* baddeleyite-type NbON (P21/c): DFT (r2SCAN) shear modulus 123.9 GPa, Young's modulus 321 GPa
* Co1 Cr1 O6 Pr2 (P2_1/c, No. 14): DFT (r2SCAN) shear modulus 97 GPa, Young's modulus 247 GPa
* CaMgO2 (R-3m): DFT (r2SCAN) shear modulus 90 GPa, Young's modulus 221 GPa
* D023 MgAg3: DFT (r2SCAN) shear modulus 33 GPa, Young's modulus 89 GPa
* Hf1 Pd2 (I4/mmm, No. 139): DFT (r2SCAN) shear modulus 44 GPa, Young's modulus 122 GPa
* TlBaBiSnTe5 (Cmc21): r²SCAN+rVV10 shear modulus 15 GPa
* Ca1 Ge4 Ru1 (I4/mcm, No. 140): DFT (r2SCAN) shear modulus 48 GPa, Young's modulus 117 GPa
* UN2 (uranium dinitride) (Pnma, No. 62): DFT (r2SCAN) shear modulus 93 GPa, Young's modulus 241 GPa
* As1 Co1 Nb1 (Pnma, No. 62): DFT-PBE shear modulus 81 GPa, Young's modulus 214 GPa
* CuInTe2 (copper indium ditelluride) (I-42d, No. 122): r²SCAN+rVV10 shear modulus 22 GPa, Young's modulus 57 GPa [experiment: Young's modulus = 64 GPa (chalcopyrite, ultrasound)]
* Ba1 In2 Sb2 (P6_3/mmc, No. 194): r²SCAN+rVV10 shear modulus 23 GPa, Young's modulus 58 GPa
* Ni3 Pa1 S4 (Pm-3n, No. 223): DFT (r2SCAN) shear modulus 58 GPa, Young's modulus 152 GPa
* C6 Cl8 Mg3 Na2 (C2/m, No. 12): r²SCAN+rVV10 shear modulus 23 GPa, Young's modulus 59 GPa
* Bi1 I1 O2 Ra1 (Cmcm, No. 63): r²SCAN+rVV10 shear modulus 18 GPa, Young's modulus 47 GPa
* CuCrS2 (copper chromium disulfide) (R3m, No. 160): DFT (r2SCAN) shear modulus 47 GPa, Young's modulus 123 GPa
* Li3 Sb1 Se3 (P6_3, No. 173): DFT-PBE shear modulus 7.5 GPa, Young's modulus 19 GPa
* B4 Cr1 Ni3 (Pm, No. 6): DFT (r2SCAN) shear modulus 143 GPa, Young's modulus 367 GPa
* Ni2ZnAl2 (P-3m1): DFT (r2SCAN) shear modulus 74 GPa, Young's modulus 190 GPa
* C5 Sc2 Ti3 (C2/m, No. 12): DFT-PBE shear modulus 130.4 GPa, Young's modulus 323 GPa
* PbSiO3 (lead(II) metasilicate) (Pm-3m, No. 221): DFT (r2SCAN) shear modulus 133 GPa, Young's modulus 334 GPa [experiment: PbSiO3 (amorphous): Young's modulus = 44.08 GPa]
* Bi4 Gd4 Pt3 (P-43m, No. 215): DFT (r2SCAN) shear modulus 39 GPa, Young's modulus 101 GPa
* Au4 Cs1 Mn1 Zn3 (Cm, No. 8): DFT (r2SCAN) shear modulus 14 GPa, Young's modulus 38 GPa
* Ga1 Pd2 Sc1 (Fm-3m, No. 225): DFT-PBE shear modulus 32 GPa, Young's modulus 88 GPa
* RbCu2Br3 (Cmcm): DFT (r2SCAN) shear modulus 8 GPa, Young's modulus 20 GPa
* Ge2SiO6 (C2/m): r²SCAN+rVV10 shear modulus 72 GPa, Young's modulus 172 GPa
* PtGe2 (platinum digermanide) (Fm-3m, No. 225): DFT (r2SCAN) shear modulus 12 GPa, Young's modulus 34 GPa
* CoP (Pnma): DFT (r2SCAN) shear modulus 118 GPa, Young's modulus 296 GPa
* L21 GdCu2In: DFT-PBE shear modulus 35 GPa, Young's modulus 91 GPa
* alpha-protactinium metal: DFT (r2SCAN) shear modulus 47 GPa, Young's modulus 121 GPa
* Cr2 Ge1 Mo1 V1 (R3m, No. 160), NSP calculation: DFT (r2SCAN) shear modulus 115 GPa, Young's modulus 297 GPa
* ullmannite (nickel antimonide sulfide): DFT-PBE shear modulus 51 GPa, Young's modulus 131 GPa
* Na2CuBe3P3 (Cmcm): r²SCAN+rVV10 shear modulus 36.7 GPa, Young's modulus 89.5 GPa